DFT results

Calculations on Ca<sub>2</sub>Zn<sub>2</sub>SeTe<sub>3</sub> [No. 8] with DD-r2SCANH yield a calculated bandgap of 2.13 eV.
Calculations on NbCu<sub>3</sub> [No. 129] with r2SCAN yield a ρ<sub>calc</sub> of 8.933 g/cm^3, a nearest-neighbor distance averaged over all atoms of 2.542 Å, a lattice constant a of 2.687 Å, a cell length c of 14.61 Å and a ⟨d⟩ from the Cu site to its 10 NNs of 2.566 Å.
Calculations on Ti<sub>3</sub>TaIn<sub>2</sub> [No. 123] (under an applied pressure of 5 GPa) with PBEsol yield a lowest zone-centre optic mode frequency (negative when imaginary) of 101.9 cm⁻¹.
With r2SCAN, we obtain for CdInGaSe2Te2 [C2] (at 4 GPa) a volume of 28.4 Å^3/atom.
With optPBE-vdW, we obtain for Ti6Ga2C [P4/mmm] an electronic DOS in a window of about ±0.2 eV centered on the Fermi energy of 1.067 states/eV per atom.
With rVV10, we obtain for Ba<sub>2</sub>IrNi [No. 160] an electronic DOS in a window of about ±0.2 eV centered on the Fermi energy of 0.951 states/eV per atom, a ⟨v<sub>F</sub>⟩ of 2.098 10⁵ m/s, a DOS spin polarization near E<sub>F</sub> of -7.75 % and a largest local magnetic moment (spin contribution) of 0.051 Bohr magnetons.
Calculations on ZnCrF6 [R-3] with PBEsol+DMFT yield a maximum PM-phase persistent d-shell moment of 1.969 Bohr magnetons and a maximum instantaneous local moment of a d shell of 2.210 Bohr magnetons.
Calculations on Ba<sub>2</sub>TlVO<sub>6</sub> [No. 87] with r2SCAN (remark: doubtful) yield a formation energy from the elements of -2.40 eV/atom.
Calculations on Sr2MgZr3N6 [C2/m] with PBEsol (remark: doubtful) yield an electron effective mass of 0.28 m_0.
Calculations on Ti<sub>2</sub>RuSi<sub>2</sub> [No. 71] with PBEsol yield a calculated bandgap of 0.00 eV.
Calculations on B2 PtAl [No. 221] with PBEsol yield an electronic DOS in a window of about ±0.2 eV centered on the Fermi energy of 0.329 states/eV per atom and a ⟨v<sub>F</sub>⟩ of 10.23 10⁵ m/s.
Calculations on Mg2Sc6C [Fm-3m] with LDA yield a formation energy from the elements of -0.20 eV/atom.
Calculations on PbMgSeTe [No. 160] with PBEsol yield an electron effective mass of 0.22 m_0.
Calculations on BaPdCuSi [No. 160] with PBEsol yield a lowest zone-centre optic mode frequency (negative when imaginary) of 58.17 cm⁻¹, a phonon resistivity ρ<sub>ph</sub> perpendicular to c at T = 300 K of 14.85 μΩ-cm, a phonon contribution to the c-axis resistivity at 300 K of 169.9 μΩ-cm, an electron-phonon mass enhancement parameter λ of 0.450 and an electron mean free path (EMFP) at 300 K of 6.861 nm.
Calculations on Al2Tl2TeSe3 [P3m1] with HSE06 yield a Voigt–Reuss–Hill shear modulus of 25.99 GPa, a Hill Young's modulus E<sub>H</sub> of 65.92 GPa, an elastic stiffness c11 of 86.53 GPa, an elastic stiffness c12 of 31.29 GPa, an elastic stiffness c13 of 26.67 GPa and an elastic stiffness c33 of 84.25 GPa.
Calculations on Zn<sub>2</sub>Hg<sub>2</sub>SeTe<sub>3</sub> [No. 156] with r2SCAN (remark: without LO-TO splitting) yield a highest phonon wavenumber at q = 0 (without LO–TO splitting) of 186 cm⁻¹.
With PBEsol, we obtain for TaIrRhIn [I-4m2] a ρ(300 K) of 36.0 μΩ-cm.
Calculations on CoNbVO6 [P1] with PBEsol yield a net magnetization of 0.33 μ_B/atom.
Calculations on B<sub>2</sub>AsN [No. 115] with rev-vdW-DF2 yield a volume of 9.7 Å^3/atom.
Calculations on HfZr3In2 [P-3m1] with HSEsol yield a calculated bandgap of 0.00 eV.
With HSE06, we obtain for In<sub>2</sub>Se (indium(I) selenide) [No. 63] a formation energy from the elements of -0.34 eV/atom.
Calculations on L12 ZrRh<sub>3</sub> with PET-MAD-S 1.6 (machine-learned potential) (remark: without LO-TO splitting) yield a highest phonon wavenumber at q = 0 (without LO–TO splitting) of 210 cm⁻¹.
Calculations on Tl<sub>2</sub>SiCl<sub>6</sub> [No. 225] with HSE06 yield a volume of 26.9 Å^3/atom.
Calculations on HfZrRh2Sb2 [R3m] with HSE06 yield an electron effective mass of 1.30 m_0.